{"compound": "Sr6Ag3Zn", "space_group": "No. 11", "method": "r2SCAN meta-GGA", "mean atoms-in-molecules (AIM) charge on Sr [e]": 1.14, "mean atoms-in-molecules (AIM) charge on Ag [e]": -1.74, "mean atoms-in-molecules (AIM) charge on Zn [e]": -1.60}
{"compound": "NaPbPdO4", "space_group": "No. 15", "method": "r2SCAN meta-GGA", "mean atoms-in-molecules (AIM) charge on Na [e]": 0.88, "mean atoms-in-molecules (AIM) charge on Pb [e]": 2.02, "mean atoms-in-molecules (AIM) charge on Pd [e]": 1.26, "mean atoms-in-molecules (AIM) charge on O [e]": -1.04}
{"compound": "BaMg2NiIn", "space_group": "P4/mmm", "method": "r2SCAN meta-GGA", "mean atoms-in-molecules (AIM) charge on Ba [e]": 0.96, "mean atoms-in-molecules (AIM) charge on Mg [e]": 1.16, "mean atoms-in-molecules (AIM) charge on Ni [e]": -2.71, "mean atoms-in-molecules (AIM) charge on In [e]": -0.57}
{"compound": "MgTiPtGa", "space_group": "F-43m", "method": "r2SCAN meta-GGA", "mean atoms-in-molecules (AIM) charge on Mg [e]": 1.61, "mean atoms-in-molecules (AIM) charge on Ti [e]": 1.39, "mean atoms-in-molecules (AIM) charge on Pt [e]": -2.24, "mean atoms-in-molecules (AIM) charge on Ga [e]": -0.76}
{"compound": "CsAgOsCl6", "space_group": "C2", "method": "r2SCAN+rVV10", "mean atoms-in-molecules (AIM) charge on Cs [e]": 0.90, "mean atoms-in-molecules (AIM) charge on Ag [e]": 0.63, "mean atoms-in-molecules (AIM) charge on Os [e]": 1.54, "mean atoms-in-molecules (AIM) charge on Cl [e]": -0.51}
{"compound": "Ca5Pt2Ag", "space_group": "No. 140", "method": "r2SCAN meta-GGA", "mean atoms-in-molecules (AIM) charge on Ca [e]": 1.27, "mean atoms-in-molecules (AIM) charge on Pt [e]": -2.08, "mean atoms-in-molecules (AIM) charge on Ag [e]": -2.19}
{"compound": "Li2CaMg10", "space_group": "No. 69", "method": "r2SCAN meta-GGA", "mean atoms-in-molecules (AIM) charge on Li [e]": 0.83, "mean atoms-in-molecules (AIM) charge on Ca [e]": 1.33}
{"compound": "tetragonal lead bismuth niobate", "method": "r2SCAN meta-GGA", "mean atoms-in-molecules (AIM) charge on Pb [e]": 1.47, "mean atoms-in-molecules (AIM) charge on Bi [e]": 1.99, "mean atoms-in-molecules (AIM) charge on Nb [e]": 2.88, "mean atoms-in-molecules (AIM) charge on O [e]": -1.25}
{"compound": "Mg4As2O", "space_group": "No. 139", "method": "r2SCAN meta-GGA", "mean atoms-in-molecules (AIM) charge on Mg [e]": 1.67, "mean atoms-in-molecules (AIM) charge on As [e]": -2.42, "mean atoms-in-molecules (AIM) charge on O [e]": -1.84}
{"compound": "AgNiPd2O6", "space_group": "No. 12", "method": "r2SCAN+U", "mean atoms-in-molecules (AIM) charge on Ag [e]": 0.83, "mean atoms-in-molecules (AIM) charge on Ni [e]": 1.43, "mean atoms-in-molecules (AIM) charge on Pd [e]": 1.46, "mean atoms-in-molecules (AIM) charge on O [e]": -0.86}
{"compound": "MnCr2Se4", "space_group": "No. 227", "method": "r2SCAN meta-GGA", "mean atoms-in-molecules (AIM) charge on Mn [e]": 1.15, "mean atoms-in-molecules (AIM) charge on Cr [e]": 1.28, "mean atoms-in-molecules (AIM) charge on Se [e]": -0.93}
{"compound": "Hf2MnNi9", "space_group": "P4/mmm", "method": "r2SCAN meta-GGA", "mean atoms-in-molecules (AIM) charge on Hf [e]": 1.59, "mean atoms-in-molecules (AIM) charge on Mn [e]": 0.70, "mean atoms-in-molecules (AIM) charge on Ni [e]": -0.43}
{"compound": "La2RuPdN", "space_group": "No. 123", "method": "r2SCAN meta-GGA", "mean atoms-in-molecules (AIM) charge on La [e]": 1.53, "mean atoms-in-molecules (AIM) charge on Ru [e]": -0.30, "mean atoms-in-molecules (AIM) charge on Pd [e]": -1.28, "mean atoms-in-molecules (AIM) charge on N [e]": -1.48}
{"compound": "NaLiHgBr4", "space_group": "No. 74", "method": "r2SCAN+rVV10", "mean atoms-in-molecules (AIM) charge on Na [e]": 0.86, "mean atoms-in-molecules (AIM) charge on Li [e]": 0.91, "mean atoms-in-molecules (AIM) charge on Hg [e]": 0.75, "mean atoms-in-molecules (AIM) charge on Br [e]": -0.63}
{"compound": "Li2CaUF8", "space_group": "No. 82", "method": "r2SCAN+U", "mean atoms-in-molecules (AIM) charge on Li [e]": 0.92, "mean atoms-in-molecules (AIM) charge on Ca [e]": 1.70, "mean atoms-in-molecules (AIM) charge on U [e]": 2.91, "mean atoms-in-molecules (AIM) charge on F [e]": -0.81}
{"compound": "K3Fe(PO4)2", "space_group": "No. 164", "method": "r2SCAN+U", "mean atoms-in-molecules (AIM) charge on K [e]": 0.87, "mean atoms-in-molecules (AIM) charge on Fe [e]": 2.07, "mean atoms-in-molecules (AIM) charge on P [e]": 3.86, "mean atoms-in-molecules (AIM) charge on O [e]": -1.55}
{"compound": "CoCuGe", "space_group": "No. 129", "method": "r2SCAN meta-GGA", "mean atoms-in-molecules (AIM) charge on Co [e]": -0.11, "mean atoms-in-molecules (AIM) charge on Cu [e]": 0.16, "mean atoms-in-molecules (AIM) charge on Ge [e]": -0.05}
{"compound": "C6H28As4N2O20Zn4", "space_group": "No. 2", "method": "r2SCAN+rVV10", "mean atoms-in-molecules (AIM) charge on N [e]": -1.10, "mean atoms-in-molecules (AIM) charge on H [e]": 0.31, "mean atoms-in-molecules (AIM) charge on Zn [e]": 1.43, "mean atoms-in-molecules (AIM) charge on C [e]": 0.25, "mean atoms-in-molecules (AIM) charge on As [e]": 2.83, "mean atoms-in-molecules (AIM) charge on O [e]": -1.26}
{"compound": "SrCu2BS4", "space_group": "No. 121", "method": "r2SCAN meta-GGA", "mean atoms-in-molecules (AIM) charge on Sr [e]": 1.52, "mean atoms-in-molecules (AIM) charge on Cu [e]": 0.58, "mean atoms-in-molecules (AIM) charge on B [e]": 1.66, "mean atoms-in-molecules (AIM) charge on S [e]": -1.08}
{"compound": "Pb2Al2Si2O9", "space_group": "No. 60", "method": "r2SCAN meta-GGA", "mean atoms-in-molecules (AIM) charge on Pb [e]": 1.42, "mean atoms-in-molecules (AIM) charge on Al [e]": 2.60, "mean atoms-in-molecules (AIM) charge on Si [e]": 3.31, "mean atoms-in-molecules (AIM) charge on O [e]": -1.63}
{"compound": "Na3NpCl6", "space_group": "R-3", "method": "r2SCAN+U", "mean atoms-in-molecules (AIM) charge on Na [e]": 0.89, "mean atoms-in-molecules (AIM) charge on Np [e]": 2.12, "mean atoms-in-molecules (AIM) charge on Cl [e]": -0.80}
{"compound": "AgFeOSe", "space_group": "No. 129", "method": "r2SCAN meta-GGA", "mean atoms-in-molecules (AIM) charge on Ag [e]": 0.40, "mean atoms-in-molecules (AIM) charge on Fe [e]": 1.55, "mean atoms-in-molecules (AIM) charge on O [e]": -1.27, "mean atoms-in-molecules (AIM) charge on Se [e]": -0.68}
{"compound": "Zr2TiAgC", "space_group": "P4/mmm", "method": "r2SCAN meta-GGA", "mean atoms-in-molecules (AIM) charge on Zr [e]": 1.52, "mean atoms-in-molecules (AIM) charge on Ti [e]": 1.28, "mean atoms-in-molecules (AIM) charge on Ag [e]": -1.92, "mean atoms-in-molecules (AIM) charge on C [e]": -2.40}
{"compound": "IrPt2B2", "space_group": "No. 12", "method": "r2SCAN meta-GGA", "mean atoms-in-molecules (AIM) charge on Ir [e]": -0.26, "mean atoms-in-molecules (AIM) charge on Pt [e]": -0.32, "mean atoms-in-molecules (AIM) charge on B [e]": 0.45}